With vdW-DF2, we obtain for monoclinic Au2Ga2Pd3 (space group C2/m, monoclinic) (-3% uniaxial strain along [001]) (remark: doubtful: the cells may differ in a second way, such as a distortion that only some of them made, so their differences needn't come from the stated change) a density of states within about 0.2 eV of the Fermi level of 0.343 states/eV per atom.
Calculations on perovskite-type Mn4C (space group Pm-3m) (+2.4% uniaxial strain along [001]) with DFT-LDA (remark: doubtful) yield a calculated band gap of 0.00 eV.
Calculations on tetragonal Bi3Ca7O2 (space group I4/mmm, tetragonal) with DFT (r2SCAN) yield a lattice constant a of 4.731 Å, a lattice constant c of 27.01 Å, a density of 5.161 g/cm³, a mean distance to the nearest neighbour of 2.707 Å, a shortest distance from Bi to its first shell of neighbours of 3.244 Å and a longest distance from Bi to its first shell of neighbours of 3.460 Å.
With DFT (PBEsol), we obtain for monoclinic Li2RbSeTeTl (space group Pm, monoclinic) (-1.5% biaxial strain in the (001) plane) a hole mass (harmonic mean over directions) of 0.547 m_e, an energy relative to the unstrained cell of 1.790 meV/atom and a mean in-plane stress, positive in tension of -0.669 GPa.
Calculations on trigonal Ac2S2Te (space group P-3m1, trigonal) with PET-OMat-S (machine-learned potential) yield a bulk modulus of 49 GPa.
Calculations on WB2 (space group R-3m) with RPA@r2SCAN yield an energy of formation of -0.32 eV/atom.
With HSEsol+SOC, we obtain for PbZn4S3Se2 (space group Imm2) a calculated smallest direct gap of 2.030 eV.
Experimentally, unstrained NiO3Ti (R-3) has an ordered moment of 2.3 μB (for Ni, neutron diffraction). Calculations on ilmenite NiO3Ti (space group R-3, rhombohedral) (-1% uniaxial strain along [0001]) with DFT (r2SCAN) yield a largest spin moment on one atom of 1.641 μB, an energy relative to the unstrained cell of 0.809 meV/atom and a uniaxial stress, positive in tension of -2.305 GPa.
With rev-vdW-DF2, we obtain for monoclinic N (space group C2/m, monoclinic) (at 0.5 GPa) a volume of 18.7 Å³/atom.
Calculations on cubic B4Nb3Ta (space group Pm-3m, cubic) (-0.8% uniaxial strain along [110]) with PET-MAD-S 1.6 (machine-learned potential) yield an energy relative to the unstrained cell of 0.730 meV/atom and a uniaxial stress, positive in tension of -2.441 GPa.
With DFT (r2SCAN), we obtain for LaKF4 (space group P4/mmm) (remark: doubtful) a mean electron mass of 4.39 m_e.
Calculations on cubic Ca3HgO (space group Pm-3m, cubic) with r2SCAN+rVV10 yield a calculated band gap of 0.00 eV.
With MACE-MPA-0 (machine-learned potential), we obtain for CsRb3Mn2Sb4 (space group Amm2) a lowest optical phonon at the zone centre (negative if imaginary) of 33.92 cm⁻¹.
With BLYP, we obtain for orthorhombic BNi2Pd (space group Cmcm, orthorhombic) (-1% biaxial strain in the (001) plane) a density of states within about 0.2 eV of the Fermi level of 0.589 states/eV per atom.
Calculations on Pd7Al (space group I4/mmm) (-0.8% biaxial strain in the (001) plane) with MEAM (force field) yield a volume of 14.2 Å³/atom.
With PET-OMat-S (machine-learned potential), we obtain for Co3Pd5 (space group P4/mmm) an elastic constant C44 of 95.89 GPa, a Poisson's ratio (Hill average) of 0.297, a longitudinal speed of sound in a polycrystal of 4.856 km/s, a transverse speed of sound in a polycrystal of 2.608 km/s and an elastic Debye temperature of 361.3 K.
With PET-MAD-S 1.6 (machine-learned potential), we obtain for orthorhombic HfSe3Sr (space group Amm2, orthorhombic) (remark: without LO-TO splitting) a top optical phonon of 217 cm-1.
With TASK, we obtain for trigonal SSnZn (space group P3m1, trigonal) (on the lattice of HgSnS) a density of states within about 0.2 eV of the Fermi level of 0.320 states/eV per atom and a mean Fermi velocity of 5.732 10⁵ m/s.
Calculations on δ-NbNi3 (+2.25% shear strain between [010] and [100]) with DFT-LDA yield a density of states within about 0.2 eV of the Fermi level of 0.646 states/eV per atom.
Calculations on tetragonal Ba4Co4Ge3Si (space group I4mm, tetragonal) with optB88-vdW yield a density of states within about 0.4 eV of the Fermi level of 0.763 states/eV per atom.
Calculations on BaCaScNbO6 (space group R3) (on the lattice of BaSrScNbO6) with SOGGA yield a calculated smallest direct gap of 3.084 eV.
With DFT (PBEsol), we obtain for monoclinic MoO6Sr3 (space group C2/m, monoclinic) (at 10 GPa) a median energy of the optical transitions of 7.740 eV.
With r2SCAN+D3(BJ), we obtain for trigonal MoS8WZr2 (space group P3m1, trigonal) a density of states within about 0.4 eV of the Fermi level of 0.226 states/eV per atom.
With DFT (PBEsol), we obtain for monoclinic Au2Br4KRb5 (space group C2/m, monoclinic) a bulk modulus of 13 GPa.
Calculations on cubic IrSc2Zn (space group Fm-3m, cubic) with DFT (PBEsol) yield a calculated band gap of 0.00 eV.
Calculations on orthorhombic NiScW (space group Imma, orthorhombic) with MACE-MPA-0 (machine-learned potential) yield a shear modulus (Hill average) of 63.78 GPa, a Young's modulus (Hill average) of 167.6 GPa, a Poisson's ratio (Hill average) of 0.313, a longitudinal speed of sound in a polycrystal of 4.899 km/s, a transverse speed of sound in a polycrystal of 2.554 km/s and an elastic Debye temperature of 335.7 K.
With r2SCAN+D3(BJ), we obtain for CFN (space group Pmmn) a mean electron mass of 0.71 m_e.
With DFT (r2SCAN), we obtain for tetragonal Al4CuNi5 (space group P4/mmm, tetragonal) an elastic constant C44 of 133.1 GPa and a Poisson's ratio (Hill average) of 0.346.
Calculations on trigonal AlNdSi2 (space group P-3m1, trigonal) (+0.8% biaxial strain in the (0001) plane) with MACE-MPA-0 (machine-learned potential) yield a volume of 20.9 Å³/atom.
With DFT (PBEsol), we obtain for tetragonal Cl5Cs2In (space group P4/mmm, tetragonal) (-0.5% uniaxial strain along [100]) a calculated band gap of 2.88 eV.
Calculations on GaSCl (space group R3m) with rev-vdW-DF2 yield a shear modulus (Hill average) of 16.11 GPa, a Young's modulus (Hill average) of 40.55 GPa, an elastic constant C11 of 89.28 GPa, an elastic constant C12 of 24.34 GPa and an elastic constant C13 of 7.57 GPa.
Calculations on Pb4Sn3Se7 (space group R3m) (on the lattice of Pb4Sn3S7) with DFT (r2SCAN) yield a mean distance to the nearest neighbour of 2.944 Å and a mean distance from the Se site to its 6 nearest neighbours of 2.958 Å.